{"compound": "Be/Ge co-substituted wurtzite AlN with cation-site fractions of 16.7% Be and 16.7% Ge", "system": "zero external stress, random alloy modelled by one Al₃₂Be₈Ge₈N₄₈ SQS", "method": "r2SCAN+rVV10", "remark": "this method missed its lab check", "optical dielectric constant normal to the c-axis": 4.48, "out-of-plane optical dielectric constant (parallel to c)": 4.68}
{"compound": "Ca/Si co-substituted wurtzite GaN with cation-site fractions of 25% Ca and 25% Si", "system": "zero external stress, random alloy modelled by one Ga₂₄Ca₁₂Si₁₂N₄₈ SQS", "method": "DFT-LDA", "remark": "the same calculation in r2SCAN+rVV10 missed its lab check", "optical dielectric constant normal to the c-axis": 5.62, "out-of-plane optical dielectric constant (parallel to c)": 5.65}